At the HSE06 hybrid DFT level, a Be dopant on a Mo site in molybdenite (MoS2) (P63/mmc) (remark: this charge state isn't settled) shows a Be–S nearest-neighbour bond length for charge -4 of 2.01 Å and an off-centre displacement of the Be atom at charge -4 of 0.73 Å.
According to HSE06 hybrid DFT, a Be dopant on a W site in tungstenite (WS2) (P63/mmc) has a Be–S nearest-neighbour bond length for charge 0 of 2.02 Å, an off-centre displacement of the Be atom at charge 0 of 0.81 Å, a Be–S nearest-neighbour bond length for charge -1 of 2.02 Å and an off-centre displacement of the Be atom at charge -1 of 0.79 Å.